[r2SCAN with a full core hole] a-InGaZnO₄ (cooling rate 3 K/ps), O atom (neighbours Ga at 1.86 Å (which has 4 O), Ga at 1.86 Å (5 O), Zn at 1.93 Å (4 O)), defect-free, quenched sample 6, 1 eV broadening, energy scale calibrated to ZnO's measured peak (remark: not checked against measurements; a learned potential made the glass): peak cross-section of the O K-edge absorption (1st of 2 peaks) = 1.19 Mb, peak cross-section of the O K-edge absorption (2nd of 2 peaks) = 0.53 Mb